We ran r2SCAN+D3(BJ) on N(C) (site 3 of 4) in Ti5ZrC6 (space group P4/mmm, no. 123) (1 in 24) and found that its substitution energy is -2.74 eV. When Si(Al) (site 1 of 2) in AlGa2As3 (space group R3, no. 146) (1 in 8) is calculated with DFT (r2SCAN) (remark: doubtful), the substitution energy is 2.07 eV. When Pt(Zn) in Al2ZnO4 spinel (1 in 4) is calculated with DFT (r2SCAN), the substitution energy is 6.35 eV. When Ca(La) in CuLaO3 (space group Ama2, no. 40) (1 in 8) is calculated with WC (remark: doubtful: it includes the strain energy of another functional's geometry), the substitution energy is 3.61 eV.